Crystal  Space group  Case  Theory  Remark  Result
S2As2O9  P2_1/c  at 1.5 GPa  MACE-MPA-0+D3(BJ) (machine-learned potential)  -  min. optical phonon freq. at Γ (imag. as negative) 34.65 1/cm
Ruddlesden-Popper Sr2TiO4  I4/mmm  +1.5% shear strain between [110] and [001]  HSE06 hybrid DFT  doubtful  directional harmonic mean hole mass ⟨1/mh*⟩⁻¹ 1.448 m_0
Nb2MoRu  P4/mmm  -  HSE06 hybrid DFT  -  density of states within about 0.2 eV of the Fermi energy 0.264 states/eV per atom; average Fermi velocity 5.788 10⁵ m/s
TaMnIr2  Pmmm  +0.75% biaxial strain in the (001) plane  PET-OMat-S (machine-learned potential)  not the ground state  mean atomic volume 14.8 Å3/atom
HgHO  C2/m  -  vdW-DF2  -  min. optical phonon freq. at Γ (imag. as negative) 26.64 1/cm
MoNi9Sb2  P4/mmm  -  r2SCAN meta-GGA  -  lattice constant a 3.657 angstrom; c-axis lattice parameter 11.04 angstrom; theoretical density 9.763 g/cm^3; average distance from each atom to its closest neighbor 2.551 angstrom
Zr4Rh4SbAs3  P-43m  -2.25% uniaxial strain along [001], other dimensions held  DFT (PBEsol)  doubtful  electron effective mass 0.32 m_0
MgCu5S5Se  P3m1  +0.75% biaxial strain in the (0001) plane  MACE-MPA-0 (machine-learned potential)  -  mean atomic volume 19.5 Å3/atom
CdIn7  Fm-3m  -  BLYP  -  mean atomic volume 30.2 Å3/atom
BaMoH6  R-3m  -  EV93  -  net spin moment 0.30 μ_B/atom
caesium cyanide  R3m  -  PET-OMat-S (machine-learned potential)  -  min. optical phonon freq. at Γ (imag. as negative) 89.92 1/cm
HfTiCo2B6  C2/m  -  HSE06 hybrid DFT  -  theoretical bandgap 0.00 eV